Computed values

a-InZnO (In:Zn = 1:3), O atom (neighbours Zn at 1.90 Å (which has 4 O), Zn at 2.02 Å (4 O), Zn at 2.04 Å (4 O), In at 2.07 Å (5 O); 2.38 Å from the defect) at an O vacancy (charge +2; the missing O was bonded to 2 In and 2 Zn; nearest metals Zn at 2.3 Å, Zn at 2.4 Å, In at 2.5 Å, In at 2.6 Å and Zn at 2.9 Å) | LAK with a full core hole on r²SCAN geometries (remark: such values missed their lab check; a learned potential made the glass) | O K-edge XAS onset shift vs. the same atom in the defect-free structure -0.17 eV | ΔE_centroid (O K-edge XAS, relative to the same atom without the defect) 0.15 eV
Al1 N1, Ga–N complex (Ga_Al–N_i), charge +1, spin 1, about Cs symmetry, nucleus: Al with 4 N at 1.84 to 1.88 Å, 2.62 Å from the atom with the most spin, mean of 2 alike | hybrid DFT (HSE06) | ²⁷Al CQ 13.0 MHz | asymmetry parameter of the electric-field-gradient (EFG) tensor 0.19 | net unpaired spin inside the atomic Voronoi polyhedron 0.027 electrons | l = 0 projected spin population in the atom's PAW sphere 0.005 electrons | l = 1 component of the spin population in the atom's PAW sphere 0.013 electrons | integrated d spin density inside the atomic PAW sphere 0.010 electrons
In-Ga-Zn oxide (amorphous, 1:4:1 metal atomic ratio), O atom (bonded to 2 In, 1 Ga and 1 Zn; 3.67 Å from the defect) at interstitial H (charge -1; as a hydroxyl; nearest metals Zn at 2.7 Å, In at 2.7 Å, In at 3.1 Å, Zn at 3.2 Å and Ga at 3.3 Å) | DFT (r2SCAN) (remark: not checked against measurements; a learned potential made the glass; metals trap two of the electrons, and in HSE06 such forms are almost never as stable as charge +1; without the cell's charged background, about 0.2 eV higher per unit of positive charge; with the core hole its sign may differ) | initial-state chemical shift of the O 1s binding energy from its mean in the defect-free film 0.22 eV | change in the atom's initial-state O 1s binding energy on introducing the defect 0.11 eV
In-Ga-Zn oxide (amorphous, 4:1:1 metal atomic ratio), O atom (bonded to 3 In; 2.70 Å from the defect) at an O vacancy holding two H (charge 0; as two H on metals; the missing O was bonded to 3 In; nearest metals In at 2.1 Å, In at 2.2 Å, In at 2.2 Å, In at 3.0 Å and In at 3.4 Å) | DFT (r2SCAN) (remark: not checked against measurements; a learned potential made the glass; with the core hole its sign may differ) | initial-state chemical shift of the O 1s binding energy from its mean in the defect-free film -0.42 eV | change in the atom's initial-state O 1s binding energy on introducing the defect -0.24 eV